First-principles data

YScPt4Al2 (P-6m2) by r2SCAN meta-GGA → per-atom electron population of the occupied Y(4d) states 2.0, normalized first moment of the occupied Y 4d projected density of states about E<sub>F</sub> -2.81 eV, per-atom electron population of the occupied Sc(3d) states 1.7, normalized first moment of the occupied Sc 3d projected density of states about E<sub>F</sub> -2.63 eV, per-atom electron population of the occupied Pt(5d) states 9.0, normalized first moment of the occupied Pt 5d projected density of states about E<sub>F</sub> -3.65 eV